DFT results

With r²SCAN+U+rVV10, we obtain for CrSO₄·5H₂O (space group P1̄) an oxygen 2p occupation number per atom of 4.9 and a mean energy of the filled oxygen 2p states measured from the valence band edge of -6.28 eV.
With r2SCAN, we obtain for La2Ag5Zn3 (space group Ibam) a lanthanum 5d occupation number per atom of 2.5, a lanthanum 5d band centre (filled states only, Fermi level at zero) of -2.11 eV, a lanthanum 4f occupation number per atom of 0.2, a lanthanum 4f band centre (filled states only, Fermi level at zero) of -1.75 eV, a silver 4d occupation number per atom of 9.8 and a silver 4d band centre (filled states only, Fermi level at zero) of -5.12 eV.
With r2SCAN, we obtain for HfTa2Si2 (space group P4/mbm) a hafnium 5d occupation number per atom of 3.2, a hafnium 5d band centre (filled states only, Fermi level at zero) of -2.72 eV, a tantalum 5d occupation number per atom of 4.2, a tantalum 5d band centre (filled states only, Fermi level at zero) of -2.94 eV, a silicon 3p occupation number per atom of 2.9 and a silicon 3p band centre (filled states only, Fermi level at zero) of -4.45 eV.
Calculations on Ca₂YPaO₆ (space group R3) with r2SCAN yield an yttrium 4d occupation number per atom of 1.2, a mean energy of the filled yttrium 4d states measured from the valence band edge of -2.07 eV, a protactinium 6d occupation number per atom of 1.7, a mean energy of the filled protactinium 6d states measured from the valence band edge of -2.60 eV, a protactinium 5f occupation number per atom of 1.5 and a mean energy of the filled protactinium 5f states measured from the valence band edge of -1.32 eV.
With r²SCAN+rVV10, we obtain for PrNpO2I2 (space group P4mm) an oxygen 2p occupation number per atom of 4.8, a mean energy of the filled oxygen 2p states measured from the valence band edge of -4.84 eV, an iodine 5p occupation number per atom of 5.3 and a mean energy of the filled iodine 5p states measured from the valence band edge of -3.66 eV.
Calculations on CsLuPo2 (space group R-3m) with r²SCAN+rVV10 yield a polonium 6p occupation number per atom of 4.8 and a mean energy of the filled polonium 6p states measured from the valence band edge of -1.89 eV.
With r²SCAN+rVV10, we obtain for C13H13ClN2OS (space group P-1) a carbon 2p occupation number per atom of 2.7, a mean energy of the filled carbon 2p states measured from the valence band edge of -5.11 eV, a hydrogen 1s occupation number per atom of 0.6, a mean energy of the filled hydrogen 1s states measured from the valence band edge of -5.70 eV, an oxygen 2p occupation number per atom of 4.6 and a mean energy of the filled oxygen 2p states measured from the valence band edge of -3.32 eV.
Calculations on NiVTe₄ (space group C2/m) with r²SCAN+rVV10 yield a nickel 3d occupation number per atom of 8.8, a nickel 3d band centre (filled states only, Fermi level at zero) of -2.46 eV, a vanadium 3d occupation number per atom of 3.9, a vanadium 3d band centre (filled states only, Fermi level at zero) of -1.51 eV, a tellurium 5s occupation number per atom of 1.9 and a tellurium 5s band centre (filled states only, Fermi level at zero) of -11.29 eV.
With r2SCAN, we obtain for LaMg₂AuGa (space group I4mm) a gallium 4s occupation number per atom of 1.4, a gallium 4s band centre (filled states only, Fermi level at zero) of -6.10 eV, a gallium 4p occupation number per atom of 3.1 and a gallium 4p band centre (filled states only, Fermi level at zero) of -1.63 eV.
Calculations on Yb₂CuGe₆ (space group Amm2) with r2SCAN yield an ytterbium 5d occupation number per atom of 2.1, an ytterbium 5d band centre (filled states only, Fermi level at zero) of -3.96 eV, an ytterbium 4f occupation number per atom of 13.7, an ytterbium 4f band centre (filled states only, Fermi level at zero) of -0.35 eV, a copper 3d occupation number per atom of 9.7 and a copper 3d band centre (filled states only, Fermi level at zero) of -4.15 eV.
With r2SCAN, we obtain for Na₄Pa₃UN₈ (space group R3̄m) a uranium 5f occupation number per atom of 2.7, a mean energy of the filled uranium 5f states measured from the valence band edge of -1.42 eV, a nitrogen 2p occupation number per atom of 3.9 and a mean energy of the filled nitrogen 2p states measured from the valence band edge of -2.74 eV.
With r2SCAN, we obtain for Rh5AuGa4 (space group P4/mmm) a gallium 4p occupation number per atom of 2.0 and a gallium 4p band centre (filled states only, Fermi level at zero) of -4.60 eV.
With r2SCAN, we obtain for SrAg2GeF8 (space group P2/m) a silver 4d occupation number per atom of 9.9, a mean energy of the filled silver 4d states measured from the valence band edge of -1.05 eV, a germanium 4s occupation number per atom of 0.5, a mean energy of the filled germanium 4s states measured from the valence band edge of -9.49 eV, a germanium 4p occupation number per atom of 0.7 and a mean energy of the filled germanium 4p states measured from the valence band edge of -6.78 eV.
Calculations on Pd₃In₂As (space group Cmcm) with r2SCAN yield a palladium 4d occupation number per atom of 9.2, a palladium 4d band centre (filled states only, Fermi level at zero) of -3.45 eV, an indium 5s occupation number per atom of 1.2, an indium 5s band centre (filled states only, Fermi level at zero) of -5.63 eV, an indium 5p occupation number per atom of 1.8 and an indium 5p band centre (filled states only, Fermi level at zero) of -3.30 eV.
Calculations on V₄FeGaC₂ (space group P6̄m2) with r2SCAN yield a gallium 4p occupation number per atom of 2.3, a gallium 4p band centre (filled states only, Fermi level at zero) of -3.54 eV, a carbon 2p occupation number per atom of 3.3 and a carbon 2p band centre (filled states only, Fermi level at zero) of -4.58 eV.
Calculations on Fe₂NiGa (space group I4/mmm) with r2SCAN yield a gallium 4p occupation number per atom of 2.7 and a gallium 4p band centre (filled states only, Fermi level at zero) of -4.00 eV.
Calculations on ScVP (space group Pnma) with r2SCAN yield a scandium 3d occupation number per atom of 2.1, a scandium 3d band centre (filled states only, Fermi level at zero) of -2.04 eV, a vanadium 3d occupation number per atom of 4.1, a vanadium 3d band centre (filled states only, Fermi level at zero) of -1.52 eV, a phosphorus 3p occupation number per atom of 3.9 and a phosphorus 3p band centre (filled states only, Fermi level at zero) of -4.10 eV.
Calculations on YbMgTl2 (space group Fm-3m) with r2SCAN yield a thallium 6p occupation number per atom of 2.2 and a thallium 6p band centre (filled states only, Fermi level at zero) of -2.35 eV.
Calculations on Ni₂PdSb (space group Pmmn) with r2SCAN yield an antimony 5p occupation number per atom of 3.5 and an antimony 5p band centre (filled states only, Fermi level at zero) of -4.99 eV.
Calculations on C₉H₈AgN₅O₃S₂ (space group P2₁) with r²SCAN+rVV10 yield a silver 4d occupation number per atom of 9.9, a mean energy of the filled silver 4d states measured from the valence band edge of -1.84 eV, a carbon 2p occupation number per atom of 2.5, a mean energy of the filled carbon 2p states measured from the valence band edge of -5.58 eV, an oxygen 2p occupation number per atom of 4.5 and a mean energy of the filled oxygen 2p states measured from the valence band edge of -3.30 eV.
With r2SCAN, we obtain for Mg₆In₅ (space group Cmmm) an indium 5s occupation number per atom of 1.5, an indium 5s band centre (filled states only, Fermi level at zero) of -5.47 eV, an indium 5p occupation number per atom of 2.9 and an indium 5p band centre (filled states only, Fermi level at zero) of -2.83 eV.
With r2SCAN, we obtain for La₃Au₂Ga₃ (space group Cmcm) a gallium 4s occupation number per atom of 1.2, a gallium 4s band centre (filled states only, Fermi level at zero) of -6.13 eV, a gallium 4p occupation number per atom of 2.3 and a gallium 4p band centre (filled states only, Fermi level at zero) of -1.86 eV.
With r2SCAN, we obtain for Cs₂RbVO₄ (space group P2₁/m) an oxygen 2p occupation number per atom of 5.0 and a mean energy of the filled oxygen 2p states measured from the valence band edge of -1.25 eV.
Calculations on Eu2AmTaO6 (space group P21/c) with r2SCAN yield an americium 5f occupation number per atom of 6.5, a mean energy of the filled americium 5f states measured from the valence band edge of -0.77 eV, a tantalum 5d occupation number per atom of 2.3, a mean energy of the filled tantalum 5d states measured from the valence band edge of -6.46 eV, an oxygen 2p occupation number per atom of 4.8 and a mean energy of the filled oxygen 2p states measured from the valence band edge of -5.03 eV.